{"compound": "HfPdBaS3", "space_group": "Cmcm, #63", "method": "DFT (r2SCAN)", "density [g/cm³]": 6.67, "energy above competing phases [meV/atom]": 95, "cohesive energy [eV/atom]": 5.25}
{"compound": "Ge4Te2SeS", "space_group": "Cm, #8", "method": "rev-vdW-DF2", "density [g/cm³]": 5.50, "energy above competing phases [meV/atom]": 26}
{"compound": "ZrScCN", "space_group": "P4/mmm, #123", "method": "DFT (r2SCAN)", "density [g/cm³]": 5.48, "energy above competing phases [meV/atom]": 54, "cohesive energy [eV/atom]": 7.07, "states at Fermi level [per eV per atom]": 0.06}
{"compound": "Li2ClF3", "space_group": "C2/m", "method": "r2SCAN+rVV10", "density [g/cm³]": 2.73, "energy above competing phases [meV/atom]": 101, "cohesive energy [eV/atom]": 3.42}
{"compound": "Sc4NaSe5", "space_group": "P63/mmc, #194", "method": "r2SCAN+rVV10", "density [g/cm³]": 4.71, "energy above competing phases [meV/atom]": 7, "cohesive energy [eV/atom]": 5.00, "states at Fermi level [per eV per atom]": 0.33}
{"compound": "RbB2F7", "space_group": "P2, #3", "method": "r2SCAN+rVV10", "density [g/cm³]": 2.58, "cohesive energy [eV/atom]": 5.12}
{"compound": "TaHgS2", "space_group": "P-6m2, #187", "method": "hybrid DFT (HSE06)", "density [g/cm³]": 8.06, "energy above competing phases [meV/atom]": 27}
{"compound": "Ca2MgN", "space_group": "P63/mmc", "method": "DFT (r2SCAN)", "density [g/cm³]": 2.05, "energy above competing phases [meV/atom]": 59, "cohesive energy [eV/atom]": 3.30, "states at Fermi level [per eV per atom]": 0.32}
{"compound": "LiTi2S4", "space_group": "C2/m", "method": "DFT (r2SCAN)", "density [g/cm³]": 3.04, "energy above competing phases [meV/atom]": -6, "cohesive energy [eV/atom]": 4.86, "states at Fermi level [per eV per atom]": 0.44}
{"compound": "AgCNO", "space_group": "Cmcm, #63", "method": "r2SCAN+rVV10", "density [g/cm³]": 4.35, "energy above competing phases [meV/atom]": 901, "cohesive energy [eV/atom]": 4.26, "expt.": "density 4.107 g/cm³ (orthorhombic, single crystal, X-ray density, X-ray diffraction)"}
{"compound": "KNi2S3", "space_group": "Cmcm", "method": "DFT (r2SCAN)", "density [g/cm³]": 3.31, "energy above competing phases [meV/atom]": 145, "cohesive energy [eV/atom]": 3.78, "states at Fermi level [per eV per atom]": 0.51}
{"compound": "HCl", "space_group": "P213", "method": "r2SCAN+D4", "density [g/cm³]": 1.58, "energy above competing phases [meV/atom]": 13, "expt.": "HCl (cubic, Fm-3m): density 1.469 g/cm³ (107 K)"}
{"compound": "AlPdLi3", "space_group": "R3m, #160", "method": "DFT (r2SCAN)", "density [g/cm³]": 3.48, "cohesive energy [eV/atom]": 2.87, "states at Fermi level [per eV per atom]": 0.33}
{"compound": "Cs2UO2Cl4", "space_group": "C2/m", "method": "DFT (r2SCAN)", "density [g/cm³]": 4.21, "energy above competing phases [meV/atom]": -96, "cohesive energy [eV/atom]": 4.52}
{"compound": "Ti2Be3N4", "space_group": "P-6m2, #187", "method": "r2SCAN+rVV10", "density [g/cm³]": 4.09, "energy above competing phases [meV/atom]": 123, "cohesive energy [eV/atom]": 6.00, "states at Fermi level [per eV per atom]": 0.20}
{"compound": "InPb2Bi", "space_group": "R-3m", "method": "DFT (r2SCAN)", "density [g/cm³]": 10.13, "cohesive energy [eV/atom]": 2.50, "states at Fermi level [per eV per atom]": 0.59}